MoPt2Cu (Pmmm) | PBEsol+DMFT | largest long-lived d-shell local moment in the paramagnetic state: 0.210 μ_B | largest unscreened (instantaneous) d-shell local moment: 1.798 μ_B | mass enhancement m*/m: 1.108
MnNi3S4 (P-43m) | PBEsol+DMFT | largest long-lived d-shell local moment in the paramagnetic state: 0.122 μ_B | largest unscreened (instantaneous) d-shell local moment: 1.994 μ_B | mass enhancement m*/m: 1.348
LiYNiSi (F-43m) | PBEsol+DMFT | largest long-lived d-shell local moment in the paramagnetic state: 0.000 μ_B | largest unscreened (instantaneous) d-shell local moment: 0.999 μ_B
VMn3Ga2C2 (P3m1) | PBEsol+DMFT | largest long-lived d-shell local moment in the paramagnetic state: 1.844 μ_B | largest unscreened (instantaneous) d-shell local moment: 2.548 μ_B
TiRu2P2 (I4/mmm) | PBEsol+DMFT | largest long-lived d-shell local moment in the paramagnetic state: 0.298 μ_B | largest unscreened (instantaneous) d-shell local moment: 1.648 μ_B | mass enhancement m*/m: 1.258
LuRh2PtB (P4/mmm) | PBEsol+DMFT | largest long-lived d-shell local moment in the paramagnetic state: 0.000 μ_B | largest unscreened (instantaneous) d-shell local moment: 1.193 μ_B
Pd2B (C2/m) | PBEsol+DMFT | largest long-lived d-shell local moment in the paramagnetic state: 0.014 μ_B | largest unscreened (instantaneous) d-shell local moment: 0.835 μ_B | mass enhancement m*/m: 1.035
WNb2CN2 (Amm2) | PBEsol+DMFT | largest long-lived d-shell local moment in the paramagnetic state: 0.000 μ_B | largest unscreened (instantaneous) d-shell local moment: 1.601 μ_B | mass enhancement m*/m: 1.060
CrB-type NbB (Cmcm), +3% biaxial strain in the (010) plane | PBEsol+DMFT | largest long-lived d-shell local moment in the paramagnetic state: 0.057 μ_B | largest unscreened (instantaneous) d-shell local moment: 1.685 μ_B | mass enhancement m*/m: 1.072
CMo2 (P-3m1), +0.75% biaxial strain in the (10-10) plane | PBEsol+DMFT | largest long-lived d-shell local moment in the paramagnetic state: 0.061 μ_B | largest unscreened (instantaneous) d-shell local moment: 1.749 μ_B | mass enhancement m*/m: 1.104
Ni7Al (I4/mmm), +1.5% biaxial strain in the (100) plane | PBEsol+DMFT | largest long-lived d-shell local moment in the paramagnetic state: 0.288 μ_B | largest unscreened (instantaneous) d-shell local moment: 1.042 μ_B | mass enhancement m*/m: 1.985
MgHfNi2 (Immm) | PBEsol+DMFT | largest long-lived d-shell local moment in the paramagnetic state: 0.076 μ_B | largest unscreened (instantaneous) d-shell local moment: 0.993 μ_B | mass enhancement m*/m: 1.207
Mn3PdC (Pm-3m) | PBEsol+DMFT (remark: not the ground state) | largest long-lived d-shell local moment in the paramagnetic state: 3.404 μ_B | largest unscreened (instantaneous) d-shell local moment: 3.591 μ_B
Sr2NiCuAs2 (P-6m2) | PBEsol+DMFT | largest long-lived d-shell local moment in the paramagnetic state: 0.209 μ_B | largest unscreened (instantaneous) d-shell local moment: 0.952 μ_B | mass enhancement m*/m: 1.546
Ta2NbAsP2 (Amm2), -3% uniaxial strain along [001] | PBEsol+DMFT | largest long-lived d-shell local moment in the paramagnetic state: 0.000 μ_B | largest unscreened (instantaneous) d-shell local moment: 1.714 μ_B | mass enhancement m*/m: 1.031
Zn2TiO4 (Fd-3m), on the lattice of Zn2HfO4 | PBEsol+DMFT | largest long-lived d-shell local moment in the paramagnetic state: 0.036 μ_B | largest unscreened (instantaneous) d-shell local moment: 1.189 μ_B
CaNi3In2 (P6/mmm) | PBEsol+DMFT | largest long-lived d-shell local moment in the paramagnetic state: 0.067 μ_B | largest unscreened (instantaneous) d-shell local moment: 0.955 μ_B | mass enhancement m*/m: 1.329
ZnMnO3 (R-3) | PBEsol+DMFT | largest long-lived d-shell local moment in the paramagnetic state: 2.950 μ_B | largest unscreened (instantaneous) d-shell local moment: 3.146 μ_B
WFeCoSi (F-43m), on the lattice of NbFeCoSi | PBEsol+DMFT | largest long-lived d-shell local moment in the paramagnetic state: 1.024 μ_B | largest unscreened (instantaneous) d-shell local moment: 1.897 μ_B | mass enhancement m*/m: 2.379
LaFeF6 (Fm-3m) | PBEsol+DMFT | largest long-lived d-shell local moment in the paramagnetic state: 4.810 μ_B | largest unscreened (instantaneous) d-shell local moment: 4.827 μ_B
Sr2Fe2MnCoSi4 (C222) | PBEsol+DMFT | largest long-lived d-shell local moment in the paramagnetic state: 1.425 μ_B | largest unscreened (instantaneous) d-shell local moment: 2.341 μ_B | mass enhancement m*/m: 2.031
NbGa (P21/m) | PBEsol+DMFT | largest long-lived d-shell local moment in the paramagnetic state: 0.081 μ_B | largest unscreened (instantaneous) d-shell local moment: 1.736 μ_B | mass enhancement m*/m: 1.110
HfZrTiSe6 (P3m1), on the lattice of HfZrTiS6 | PBEsol+DMFT | largest long-lived d-shell local moment in the paramagnetic state: 0.037 μ_B | largest unscreened (instantaneous) d-shell local moment: 1.415 μ_B | mass enhancement m*/m: 1.022
L12 TiPt3 (Pm-3m) | PBEsol+DMFT | largest long-lived d-shell local moment in the paramagnetic state: 0.092 μ_B | largest unscreened (instantaneous) d-shell local moment: 1.553 μ_B | mass enhancement m*/m: 1.076
Co2MnNiB2 (Fmm2), +2.25% shear strain between [001] and [100] | PBEsol+DMFT | largest long-lived d-shell local moment in the paramagnetic state: 2.612 μ_B | largest unscreened (instantaneous) d-shell local moment: 3.019 μ_B
MgZrPd2 (P4/mmm) | PBEsol+DMFT | largest long-lived d-shell local moment in the paramagnetic state: 0.017 μ_B | largest unscreened (instantaneous) d-shell local moment: 0.637 μ_B | mass enhancement m*/m: 1.005
ordered MoSe1.5Te0.5 (P-6m2) | PBEsol+DMFT | largest long-lived d-shell local moment in the paramagnetic state: 0.036 μ_B | largest unscreened (instantaneous) d-shell local moment: 1.781 μ_B
SrRuP (P4/nmm), -1.6% biaxial strain in the (001) plane | PBEsol+DMFT | largest long-lived d-shell local moment in the paramagnetic state: 0.026 μ_B | largest unscreened (instantaneous) d-shell local moment: 1.419 μ_B | mass enhancement m*/m: 1.060
Hf2TiN2 (R-3m), +3.38% shear strain between [0001] and [1-100] | PBEsol+DMFT | largest long-lived d-shell local moment in the paramagnetic state: 0.069 μ_B | largest unscreened (instantaneous) d-shell local moment: 1.406 μ_B | mass enhancement m*/m: 1.052
Ba2RuTlO6 (Fm-3m) | PBEsol+DMFT (remark: not the ground state) | largest long-lived d-shell local moment in the paramagnetic state: 2.395 μ_B | largest unscreened (instantaneous) d-shell local moment: 2.708 μ_B
RuSi (Pnma) | PBEsol+DMFT | largest long-lived d-shell local moment in the paramagnetic state: 0.078 μ_B | largest unscreened (instantaneous) d-shell local moment: 1.434 μ_B | mass enhancement m*/m: 1.144
Rb2MnSnS4 (I-42m) | PBEsol+DMFT | largest long-lived d-shell local moment in the paramagnetic state: 4.793 μ_B | largest unscreened (instantaneous) d-shell local moment: 4.814 μ_B